We ran r2SCAN on Cu2HgSnTe4 (I-42m) and found that its compression modulus is 49 GPa.